First-principles data

- HfTe6TiV [No. 156], (0001)-plane biaxial strain: +1.6%, cell clamped out of plane: DFT (LDA) magnetic moment 0.14 μB per atom
- ErCoC [P42/mmc]: DFT (r2SCAN) magnetic moment 1.32 μB per atom
- CoFe2Pd9 [No. 123]: optPBE-vdW magnetic moment 0.96 μB per atom
- AuCoRh6 [No. 123]: DFT (r2SCAN) (remark: not the ground state) magnetic moment 0.00 μB per atom
- Co3Ni2 [P4/mmm], +2.25% biaxial strain in the (110) plane: DFT (r2SCAN) magnetic moment 1.38 μB per atom; vs observed: unstrained Co0.6Ni0.4 (alloy, Fm-3m): saturation moment per atom = 1.33 μB
- Hf8FeCoZn2 [I4/mmm]: mBEEF magnetic moment 0.13 μB per atom
- MgMnF6 [R-3], at 10 GPa: DFT (r2SCAN) magnetic moment 0.38 μB per atom
- CrMnF6 [R-3], on the lattice of CrNiF6: vdW-DF-cx magnetic moment 0.12 μB per atom
- C2FeSc [No. 38]: r2SCAN+SOC magnetic moment 0.35 μB per atom
- AgSe2Tm [No. 166], cell parameters taken from NaTmSe2: hybrid DFT (HSE06) magnetic moment 0.50 μB per atom
- CoFePt [No. 194], under an applied pressure of 6 GPa: DFT (PBEsol) magnetic moment 1.61 μB per atom
- HfN2Pr2S2 [No. 139]: TASK magnetic moment 0.57 μB per atom